rev-vdW-DF2 gives atomic O on the Mo/Si-terminated tetragonal MoSi2(110) surface (weakest-bound of 5 O_ads per cell (9.3 nm⁻²), lowest-energy site, the rest coadsorbed) a largest displacement of a host atom (in the cell, from all its O atoms together) of 0.45 Å and a strain energy of the host lattice (in the cell, from all its O atoms together) of 1.45 eV.
rev-vdW-DF2 gives O adsorbed on Ru(10-11) (1.5 O atoms per nm², energetically preferred site) a largest displacement of a host atom of 0.06 Å and a strain energy of the host lattice of 0.10 eV.
rev-vdW-DF2 predicts that an interstitial P atom beneath the Mo(100) surface (1.3 phosphorus atoms per nm², in the most stable of the sites lying 2.15 to 4.3 Å under the surface) has a largest displacement of a host atom of 0.91 Å and a strain energy of the host lattice of 3.78 eV.
rev-vdW-DF2 predicts that atomic B on the Si-terminated MnP-type RhSi(011) surface (axis order b < a < c, 1.3 nm⁻² of B, ground-state site) has a largest displacement of a host atom of 0.41 Å and a strain energy of the host lattice of 1.02 eV.
rev-vdW-DF2 gives O adsorbed on Co/Si-terminated CoSi2(110) (1.2 O atoms per nm², energetically preferred site) a largest displacement of a host atom of 0.06 Å and a strain energy of the host lattice of 0.06 eV.
rev-vdW-DF2 gives atomic C on the Ni-terminated δ-Ni2Si(100) surface (axes b < a < c, 1.9 C atoms/nm², most stable site) a largest displacement of a host atom of 0.47 Å and a strain energy of the host lattice of 0.35 eV.
rev-vdW-DF2 predicts that the barrier-top configuration for N diffusion into stepped Rh(211) (between the most favorable on-surface site and the most favorable site in the first 2.15 Å below the surface, 1.4 N atoms/nm²) has a largest displacement of a host atom of 0.89 Å and a strain energy of the host lattice of 1.33 eV.
rev-vdW-DF2 gives the transition state for F penetration into the Si-terminated IrSi(011) surface (axes b < a < c, the most weakly bound atom of an adsorbed layer of 5.1 F atoms/nm² (4 per cell), with the others left on the surface, between its most stable site up to 2.15 Å deep and that 2.15 to 4.3 Å deep) (remark: a whole plane shifted sideways, so it may depend on the slab's size) a largest displacement of a host atom (in the cell, from all its F atoms together) of 0.83 Å and a strain energy of the host lattice (in the cell, from all its F atoms together) of 3.18 eV.
rev-vdW-DF2 gives subsurface interstitial P under the W(100) surface (1.2 P atoms/nm², most stable site 2.15 to 4.3 Å deep) (remark: metastable, as a structure with a displaced host atom lies over 1 eV lower) a largest displacement of a host atom of 0.90 Å and a strain energy of the host lattice of 4.54 eV.